Formula	Symmetry	Case	Functional	Remark	Result
tetragonal BaAu2S2	I41/amd, #141	-	r2SCAN + SOC	-	intrinsic σ/τ along the a axis at 900 K 0.00022 ×10¹⁸ per Ω m s; intrinsic σ/τ along c at 900 K 0.00024 ×10¹⁸ per Ω m s
UO2(OH)2	Cmce	electrons	r2SCAN + SOC	The electrons are so heavy that they may hop rather than move in bands, which the calculation assumes	S (300 K, doping 1e+18 cm⁻³) -736 μV/K; S (300 K, doping 1e+19 cm⁻³) -538 μV/K; S (300 K, doping 1e+20 cm⁻³) -340 μV/K; S (300 K, doping 1e+21 cm⁻³) -144 μV/K
monoclinic InSbS	C2/m, #12	n-type carriers	HSE06 + SOC	-	S (900 K, doping 1e+18 cm⁻³) -515 μV/K; S (900 K, doping 1e+19 cm⁻³) -321 μV/K; S (900 K, doping 1e+20 cm⁻³) -161 μV/K; S (900 K, doping 1e+21 cm⁻³) -94 μV/K
tetragonal PrTeCl	P4/nmm, #129	holes	r2SCAN + SOC	The undoped crystal's own electrons and holes change the coefficient by 10 μV/K or more up to 10¹⁸ per cm³ at 600 K and up to 10¹⁹ at 900 K, and the second set's often at heavier doping and lower temperature too. Those values hang on the gap, and on giving electrons and holes the same relaxation time. r2SCAN usually makes a gap too narrow. In the DFT code and without spin-orbit coupling, HSE06 gives these bands a gap of 1.01 eV	largest ratio of power factor to scattering time at 300 K with a thermopower of at least 100 μV/K in magnitude 4.2 ×10¹⁰ W/(m K² s)